cubic Sc<sub>2</sub>TcCu (space group Fm-3m) by r2SCAN+rVV10 => net moment 0.00 μB per atom